DFT results

rhombohedral SbAlPAs (R3m) was studied in PET-OMat-S (machine-learned potential) (remark: without LO-TO splitting), where its highest zone-center phonon frequency equals 462 cm-1.
monoclinic TaMo₂WAs₆ (tantalum molybdenum tungsten arsenide) (Cm) was studied in PET-MAD-S 1.6 (machine-learned potential) (remark: without LO-TO splitting), where its highest zone-center phonon frequency equals 295 cm-1.
orthorhombic Mg₃HgF₈ (magnesium mercury fluoride) (Pmmm) was studied in SevenNet-l3i5+D3(BJ) (machine-learned potential) (remark: without LO-TO splitting), where its highest zone-center phonon frequency equals 590 cm-1.
Within PET-MAD-S 1.6 (machine-learned potential), trigonal Mo₃IrCuAl₃ intermetallic (P3m1) (remark: without LO-TO splitting) is found to have a highest zone-center phonon frequency of 366 cm-1.